First-principles data

According to DFT (r2SCAN), orthorhombic Nb$_7$B$_6$C$_3$ in Cmmm has a volumetric mass density of 7.39 g cm⁻³, an energy above the convex hull of competing phases of 0 meV per atom, an atomization energy per atom of 7.33 eV/atom and an electronic density of states at the Fermi level N(E$_F$) of 0.18 per eV per atom.

According to DFT (r2SCAN), rhombohedral Ti$_3$N$_2$ in R$\bar{3}$c has a volumetric mass density of 5.12 g cm⁻³, an energy above the convex hull of competing phases of 55 meV per atom, an atomization energy per atom of 6.35 eV/atom and an electronic density of states at the Fermi level N(E$_F$) of 0.39 per eV per atom.